* PbZn3Se2Te2 (space group Cm): GGA-PBEsol d_avg (Zn site to first-shell neighbours) 2.805 Å
* AsBa4BiSb2Zn2 (space group Pm): r²SCAN d_avg (Zn site to first-shell neighbours) 2.995 Å